BaPbZrSnO6 [F-43m] by SevenNet-l3i5 (machine-learned potential) (remark: doubtful: the cell and its end members may not have kept one structure) => mixing enthalpy with respect to Fm$\bar{3}$m Ba$_2$ZrSnO$_6$ and Fm$\bar{3}$m Pb$_2$ZrSnO$_6$ 2.515 meV per atom